mBEEF gives Th2NBiO (I-4m2) (remark: doubtful) an electron band mass of 0.27 m₀.
r2SCAN predicts that Sr2MgS2I2 (I4/mmm) has an electron band mass of 0.42 m₀.
r2SCAN predicts that KRbMnF5 (Pmmm) (remark: doubtful) has an electron band mass of 3.67 m₀.
r2SCAN gives RbAg2AuSe2 (C2/m) an electron band mass of 0.38 m₀.
PBEsol predicts that Ba4ZrTa2RuO12 (R-3m) has an electron band mass of 0.91 m₀.
r²SCAN+SOC predicts that Au3Al3SeS5 (Cm) (remark: doubtful) has an electron band mass of 0.31 m₀.
PBEsol predicts that Sn2PbMg2Se2Te3 (Immm) has an electron band mass of 0.26 m₀.
PBEsol gives SnGe5Se3Te2S (Cm) (remark: doubtful: the gap is so narrow that the bands may be inverted) an electron band mass of 0.19 m₀.
HLE17 predicts that Rb3CrH6 (Fm-3m) has an electron band mass of 0.84 m₀.
r2SCAN predicts that ordered Sn0.5Ge0.5Te0.125S0.125Se0.75 (Pm) (remark: doubtful: the gap is so narrow that the bands may be inverted) has an electron band mass of 0.23 m₀.
r2SCAN predicts that a nanosheet of WTe2 (P-6m2) (3 ML) has an electron band mass of 0.30 m₀.
HISS+SOC predicts that a nanosheet of beta-CuI (P-3m1) (2 ML) has an electron band mass of 0.30 m₀.